Calculated properties

monoclinic HfO2 (space group P21/c), Cd on Hf's site, net spin 0 μB at charge 0 and 1 μB at charge -1; HISS (remark: one charge is never the lowest (negative U)); mass-weighted displacement ΔQ between the charge states (0/-1) 4.63 amu^½ Å; largest displacement of an atom between the charge states (0/-1) 0.68 Å